DFT results

| Formula | Symmetry | Case | Theory | Remark | Result |
|---|---|---|---|---|---|
| Pca2₁ HfO2 with 12.5% Y on cation sites, compensated by vacancies on 3.12% of O sites | - | (001)-oriented film at 0% epitaxial strain, biaxial, one Hf28Y4O62 special quasirandom structure, uniform switching through the Pbcm phase, oxygen ions passing through the cation planes | HSE06 on r²SCAN+rVV10 geometries | not checked against measurements | transition-state energy for polarization switching, relative to the initial polar state 204.4 meV per formula unit |
| rupture of the In–O linkage in [In(OH)3-OSi(OH)3]⁻, a cluster model of indium silicate, on reaction with HF2⁻ under aqueous conditions | - | 3 extra explicit H2O, [etchant] = 1 M, incoming ligand coordinates to the metal first | ωB97M-V/SMD//B3LYP-D4 | this method missed its lab check; continuum solvation is poor at so high a charge; the metal has fewer neighbors than in many solids, so may react far more easily than its film; the metal may hold too few waters; ωB97M-V's barriers on metals are below measured ones; forms with a further bridge, which can be much lower, were left out | log10 k (Eyring, per bond, k in s⁻¹, 25 °C, 1 M etchant) 8.5 |
| m-hafnium oxide | - | Lu_Hf-Cu_i pair, charge -1, spin 1/2, about C1 symmetry, nucleus: Lu with 7 O at 2.20 to 2.31 Å and 1 Cu at 2.64 Å, part of the defect, 2.64 Å from the atom with the most spin | r²SCAN on HSE06 geometries | this charge is never the stable one; the isotropic part lacks core polarization | ¹⁷⁵Lu isotropic hyperfine coupling constant A_iso -2.14 MHz; anisotropic ¹⁷⁵Lu hyperfine constant b (A∥ = a + 2b) -0.37 MHz |
| CH2CH2CO* + O* -> CHCH2CO* + OH* on Ir (100) | - | - | RPBE//rev-vdW-DF2 | - | activation energy E_a (reference: reactants adsorbed separately) 1.17 eV |
| surface reaction MoI4* → MoI3* + I* on silicon-terminated Mo3Si(110) precovered with 7.4 CH3/nm² | - | surface cell area 1.35 nm² | optB88-vdW//rev-vdW-DF2 | the same calculation in rev-vdW-DF2 missed its lab check on clean surfaces' barriers; the layer has a lower arrangement that the search missed; the layer rearranges into a higher form than its reference, and a lower one may exist; only an estimate, as no saddle converged; it binds differently on the clean surface | E_TS(covered) − E_TS(clean), both relative to the gas phase 3.68 eV |
| α-Ga2O3 (R-3c) with Sn/(Sn+Ga) = 3.12% (1.3×10²¹ cm⁻³) | - | non-SOC calculation, ordered array of neutral impurities, host at its undoped r2SCAN lattice constants | HSE06 on r²SCAN geometries | this method missed its lab check | Fermi level relative to the valence band maximum 5.717 eV; optical effective mass of electrons m*_opt 0.418 m₀; unscreened plasma frequency 2.07 eV |
| bixbyite yttrium oxide | - | Zn_Y, charge +1, spin 1, on the Y site with 6 O at a mean 2.28 Å, about C2 symmetry, nucleus: O with 1 Zn at 2.00 Å and 3 Y at 2.29 to 2.33 Å, 3.02 Å from the atom with the most spin, mean of 2 alike | DD-PBE0 on HSE06 geometries | a lower, rearranged state exists | isotropic hyperfine parameter a for ¹⁷O -1.49 MHz; A_dip(¹⁷O) (A∥ = A_iso + 2A_dip) -2.24 MHz; electric quadrupole interaction constant eQV_zz/h of O-17 -2.75 MHz; site spin magnetisation (Voronoi-cell integration) 0.025 electrons |
| amorphous In-Ga oxide (In:Ga = 3:1) | - | Ga atom (bonded to 4 O at 1.82 to 1.88 Å), defect-free, quenched sample 6 | HSE06 on r²SCAN geometries | such values missed their lab check; a learned potential made the glass | gallium-71 quadrupolar coupling C_Q 12.2 MHz |
| the gas-phase ligand exchange Co(tmeda)Cl2 + AlH(CH3)2 → CoH(tmeda)Cl + Al(CH3)2Cl | - | tmeda: tetramethylethylenediamine | collision-limit rate theory on ωB97M-V//ωB97X-D3(BJ) | not checked against measurements; no saddle was found, and the real rate may be far lower | base-10 logarithm of an upper limit to the limiting high-pressure rate constant k_∞ in cm³ molecule⁻¹ s⁻¹ at 100 °C -10.2; base-10 logarithm of an upper limit to the limiting high-pressure rate constant k_∞ in cm³ molecule⁻¹ s⁻¹ at 200 °C -9.9; base-10 logarithm of an upper limit to the limiting high-pressure rate constant k_∞ in cm³ molecule⁻¹ s⁻¹ at 300 °C -9.8; base-10 logarithm of an upper limit to the limiting high-pressure rate constant k_∞ in cm³ molecule⁻¹ s⁻¹ at 400 °C -9.7 |
| wurtzite aluminum nitride | P63mc | C_N-Hf_Al pair, charge -1, spin 1/2, about Cs symmetry, nucleus: Al with 4 N at 1.85 to 1.91 Å, 5.29 Å from the atom with the most spin | DD-PBE0 on HSE06 geometries | the isotropic part lacks core polarization | a_iso(²⁷Al) 32.8 MHz; b(²⁷Al) = (A_∥ − A_iso)/2 1.58 MHz |
| breaking of the Si-N bond by H2PO4⁻(aq) in SiN_x modeled as the cluster Si(NHSiH3)F2-NHSiH3 | - | 3 extra explicit H2O, [etchant] = 1 M, associative alternative to the lowest pathway found | ωB97M-V/C-PCM//B3LYP-D4 | this method missed its lab check; ωB97M-V's Si-N barriers are far below those from measured etch rates | Gibbs free energy of activation ΔG‡ at 25 °C for the greatest climb from the reactants or any previously reached minimum 43.0 kJ mol⁻¹ |
| fluorinated wurtzite ZnO(10-10), with 11.9 F per nm² | - | C atom (bonded to 3 H and N; one of 4 alike) of intact adsorbed SiMe2(NMe2)2, coverage 0.75 per nm² | r²SCAN on r²SCAN+rVV10 geometries | the surface is metastable, as it has a lower form; a bond of the surface opens | ground-state QTAIM charge of C 0.32 e; C Bader charge (core-hole state, incl. hole charge) -0.76 e; number of electrons gained by the adsorbate on core-hole formation from Bader analysis, which overestimates the charge transfer 0.09; range of initial-state C 1s core-level shifts among like atoms (max − min) 0.27 eV |